First-principles data

1. 1L-CdBr2/1L-WSeS: r²SCAN+rVV10 adhesion energy 13.0 meV/Å², d_int 3.44 Å, interface dipole energy -0.0528 eV
2. I41/amd GdVO4(110) on Pnma BaCO3(100): r²SCAN+rVV10 ideal work of separation 0.745 J/m^2, shortest interatomic distance across the interface 2.32 Å, interface dipole potential 1.42 eV
3. ML Bi2Se3 on a Ru(10-10) electrode: r²SCAN+rVV10 (remark: the sheet didn't stay whole) work per unit area to rigidly separate the interface 4.24 J/m^2, interlayer spacing at the contact 1.67 Å, work function Φ of the contact 4.88 eV, vacuum level shift on adding the 2D layer 0.271 eV
4. rhombohedral NaTmS2(0001) with a tetragonal Ti5Si4(100) overlayer: r²SCAN+rVV10 (remark: this method failed a lab check: work of separation) ideal work of separation 0.775 J/m^2
5. monoclinic ZnWO4(110)/cubic ZrO2(110) heterostructure: r²SCAN+rVV10 with HSE06 band edges barrier height for holes going from ZnWO4 to ZrO2 -0.530 eV, barrier height for electrons going from ZrO2 to ZnWO4 -1.18 eV
6. AlGaN (Al fraction 0.875)/AlGaN (Al fraction 0.25) interface, coherently strained to (0001)-oriented AlN: HSE06 + SOC barrier height for electrons going from Al0.875Ga0.125N to Al0.25Ga0.75N -0.872 eV, calculated bandgap of Al0.875Ga0.125N 5.33 eV, calculated bandgap of Al0.25Ga0.75N 3.86 eV
7. hexagonal V2AlC(0001) on top of tetragonal ZrO2(100), lattice match 2: r²SCAN+rVV10 with HSE06 band edges (remark: this method failed a lab check: a barrier's change between two metals on one substrate) φ_Bn 1.21 eV, φ_Bp 4.48 eV
8. C2/m As2Te3(201) on P42/mnm SnO2(100): r²SCAN+rVV10 with HSE06 band edges barrier height for holes going from As2Te3 to SnO2 3.08 eV, barrier height for electrons going from SnO2 to As2Te3 0.891 eV
9. cubic BaZrO3(100)/hexagonal CuI(10-10) heterostructure: r²SCAN+rVV10 with HSE06 band edges barrier height for holes going from BaZrO3 to CuI -1.86 eV, barrier height for electrons going from CuI to BaZrO3 0.224 eV
10. InGaAs (In fraction 0.5625)/In0.375Al0.4375Ga0.1875As0.0625P0.9375 interface, coherently strained to (001)-oriented In0.25Al0.75As: HSE06 + SOC barrier height for electrons going from In0.5625Ga0.4375As to In0.375Al0.4375Ga0.1875As0.0625P0.9375 0.581 eV, barrier height for holes going from In0.5625Ga0.4375As to In0.375Al0.4375Ga0.1875As0.0625P0.9375 0.651 eV, calculated bandgap of In0.5625Ga0.4375As 0.644 eV, calculated bandgap of In0.375Al0.4375Ga0.1875As0.0625P0.9375 1.88 eV
11. K0.5Na0.5TaO3/BaTiO3 interface, coherently strained to (001)-oriented Ba0.5Pb0.5TiO3: a dielectric-dependent hybrid + SOC barrier height for holes going from K0.5Na0.5TaO3 to BaTiO3 -0.442 eV, calculated bandgap of K0.5Na0.5TaO3 3.91 eV, calculated bandgap of BaTiO3 3.20 eV
12. rhombohedral KPrTe2(10-14) with a cubic LiBr(110) overlayer: r²SCAN+rVV10 ideal work of separation 0.375 J/m^2, shortest interatomic distance across the interface 2.82 Å, interface dipole potential 0.179 eV